According to hybrid DFT (HSE06), In₄Ga₂O₉ [No. 63] has a computed smallest direct band-gap energy E_g,dir of 3.02 eV and a computed energy gap including spin-orbit interaction of 2.94 eV.

At the DD-r2SCANH with spin-orbit coupling level, pyrochlore yttrium dititanate shows a computed E_gap of 4.96 eV.